Computed values

monoclinic InGeSn4Te6 [C2/m] by TM (remark: doubtful: it includes the strain energy of another functional's geometry) => formation enthalpy -0.24 eV atom⁻¹
tetragonal Ni2IrNbTa2 [I4mm] by r2SCAN meta-GGA => formation enthalpy -0.27 eV atom⁻¹
monoclinic PtNiTe10 [C2/m] by HSE06 hybrid DFT => formation enthalpy -0.13 eV atom⁻¹
orthorhombic Sc2Se3 (scandium sesquiselenide) [Fddd] by r2SCAN meta-GGA => formation enthalpy -1.98 eV atom⁻¹
Sc6YN7 [I4/mmm] by r2SCAN meta-GGA => formation enthalpy -2.12 eV atom⁻¹
hexagonal CdBaGe [P6_3/mmc] by PET-MAD-S 1.6 (machine-learned potential) => formation enthalpy -0.59 eV atom⁻¹
rhombohedral InMg3Ba2 [R-3m] by OFR2 => formation enthalpy -0.23 eV atom⁻¹
trigonal CuYMgP2 [P3m1] by DFT (PBEsol) => formation enthalpy -0.94 eV atom⁻¹
orthorhombic ZrSc2S4 [Cmmm] by MACE-MPA-0 (machine-learned potential) => formation enthalpy -1.83 eV atom⁻¹
Pt2CuAl [Fm-3m] by DFT-LDA => formation enthalpy -0.66 eV atom⁻¹
triclinic TiBr2Cl [P1] by r2SCAN meta-GGA (remark: doubtful: it includes the strain energy of another functional's geometry) => formation enthalpy -1.69 eV atom⁻¹
CaSc2Ir3 [P4/mmm] by optB88-vdW (remark: doubtful: it includes the strain energy of another functional's geometry) => formation enthalpy -0.88 eV atom⁻¹
monoclinic Co4LuYCa2Ge4 [C2/m] by HSE06 hybrid DFT => formation enthalpy -0.20 eV atom⁻¹
orthorhombic HfSi2GeSe8 [Cmm2] by DFT (PBEsol) => formation enthalpy -0.31 eV atom⁻¹
tetragonal Hg2CdMgSe4 [I-42m] by HSE06 hybrid DFT => formation enthalpy -0.70 eV atom⁻¹
trigonal Cu2Pt3 [P-3m1] by HSE06 hybrid DFT => formation enthalpy -0.19 eV atom⁻¹
half-Heusler PdYSb by PET-OMAD-S+D3(BJ) (machine-learned potential) => formation enthalpy -1.17 eV atom⁻¹
rhombohedral ZnNiAuLa [R3m] by PET-OMat-S (machine-learned potential) => formation enthalpy -0.50 eV atom⁻¹
Na2MgBrClI2 [Immm] by PET-MAD-S 1.6+D3(BJ) (machine-learned potential) => formation enthalpy -1.74 eV atom⁻¹
orthorhombic SnMoTi2 [Cmcm] by PET-OMat-S (machine-learned potential) => formation enthalpy -0.33 eV atom⁻¹
triclinic Ga3AlMg4As4O4 [P1] by optPBE-vdW => formation enthalpy -1.43 eV atom⁻¹
trigonal LuZnRbBr6 [P312] by PET-OMAD-S (machine-learned potential) => formation enthalpy -1.50 eV atom⁻¹
cubic Al4As3Bi [P-43m] by DFT-LDA => formation enthalpy -0.29 eV atom⁻¹
trigonal La3SbBi2 [P-3m1] by r2SCAN meta-GGA => formation enthalpy -1.39 eV atom⁻¹
W3Mo3Rh2 [P-4m2] by DFT-LDA => formation enthalpy 0.09 eV atom⁻¹
Pd8TeS [P-4] by PET-MAD-S 1.6 (machine-learned potential) => formation enthalpy -0.20 eV atom⁻¹
rhombohedral AgCsF2 [R-3m] by DFT-LDA => formation enthalpy -1.84 eV atom⁻¹
cubic AgPdYMg [F-43m] by DFT (PBEsol) => formation enthalpy -0.53 eV atom⁻¹
rhombohedral BiRbKCsF6 [R3] by r2SCAN meta-GGA => formation enthalpy -2.84 eV atom⁻¹
hexagonal CoNi6Sb [P-6m2] by SevenNet-l3i5 (machine-learned potential) => formation enthalpy -0.05 eV atom⁻¹
hexagonal PbFe3Ge2 [P-6m2] by r2SCAN meta-GGA => formation enthalpy 0.17 eV atom⁻¹
trigonal Ni2TaAs2 [P-3m1] by HSE06 hybrid DFT => formation enthalpy -0.40 eV atom⁻¹